Simulation summary

bare (-111) surface of monoclinic HfO<sub>2</sub>, reaction NH3 → NH2* + H* (dissociative adsorption), 1.31 nm² supercell | r²SCAN+rVV10 | length of the new H-O bond in the product: 1.01 Å | length of the new N-Hf bond in the product: 2.11 Å